| formula | space group | method | conduction-band density of states effective mass [m0] | hole DOS mass [m0] | smallest splitting between the lowest and next conduction bands near the conduction band minimum [eV] | m*_e along the lightest axis [m0] | largest principal value of the conduction-band effective mass tensor [m0] | splitting between the spin-up and spin-down conduction band minima [eV] |
|---|---|---|---|---|---|---|---|---|
| Zn2Cd2Te3Se | C2 | r²SCAN+rVV10 | 0.11 | 0.79 | 1.38 | 0.11 | 0.11 | 0.00 |
| ZnAg2SiO4 | Pc | r²SCAN | 0.35 | 12.73 | 3.27 | 0.31 | 0.42 | 0.00 |